When the gas-phase dissociative ionization e⁻ + Sn(O)Me → SnMe + O⁺ + 2 e⁻ is calculated with PBE0-D3(BJ)//ωB97X-D3(BJ) (remark: not checked against measurements), the thermochemical reaction threshold ΔE(0 K) is 17.47 eV.
We ran HSE06 on r2SCAN+rVV10 geometries on a freestanding (011)-oriented HfO2 thin film 8 cation layers thick, cut from the ferroelectric orthorhombic Pca2_1 phase (clean slab at +1.5% equibiaxial strain, polar axis along [001]) (remark: not checked against measurements; it may have no barrier to the lower form; only metastable) and found that its difference in vacuum energy level, positively poled face minus negatively poled face is -1.83 eV.